Calculated properties

Calculations on an O atom (bonded to 2 In and 1 Zn; 3.71 Å from the defect) at interstitial H (charge -1; as a hydroxyl; nearest metals Ga at 2.3 Å, In at 2.6 Å, Zn at 3.0 Å, Ga at 3.1 Å and In at 3.1 Å) in low-density a-InGaZnO4 model with ρ = 4.75 g·cm⁻³ with DFT (r2SCAN) (remark: not checked against measurements; a learned potential made the glass; metals trap two of the electrons, and in HSE06 such forms are almost never as stable as charge +1; without the cell's charged background, about 0.2 eV higher per unit of positive charge; with the core hole its sign may differ) yield an initial-state O 1s binding-energy shift (relative to its element's mean in the defect-free film) of -0.53 eV and an initial-state O 1s binding-energy shift (relative to the same atom without the defect) of -0.15 eV.